Computed values

Calculations on N-on-O substitutional defect near the amorphous Al$_2$O$_3$/amorphous InGa$_3$Zn$_2$O$_8$ heterointerface (distance to interface 1 = 1.1 Å, in a-InGa$_3$Zn$_2$O$_8$, nearest neighbors 2 × Ga, 1 × In) with HSE06 (remark: one site in one model; includes a wider rearrangement of the stack; not converged with the cell's size; an unsure charge correction; its depth differs with its charge; this method missed its lab check) yield a (+5/+4) charge transition level above the VBM of amorphous InGa$_3$Zn$_2$O$_8$ of 1.34 eV, an E$_{CBM}$(a-InGa$_3$Zn$_2$O$_8$) − ε(+5/+4) of 1.52 eV, a (+5/+4) charge transition level above the VBM of amorphous Al$_2$O$_3$ of 1.09 eV, an E$_{CBM}$(a-Al$_2$O$_3$) − ε(+5/+4) of 4.35 eV, a (+4/+3) charge transition level above the VBM of amorphous InGa$_3$Zn$_2$O$_8$ of 1.77 eV and an E$_{CBM}$(a-InGa$_3$Zn$_2$O$_8$) − ε(+4/+3) of 1.09 eV.